Within DFT (r2SCAN), a (100) slab of tetragonal ordered In0.8Al0.2N (I-4m2, #119) (5.1 Å thick) (remark: doubtful: the cells may differ in a second way, such as a distortion that only some of them made, so their differences needn't come from the stated change) is found to have a conduction band minimum below the vacuum level of 4.56 eV.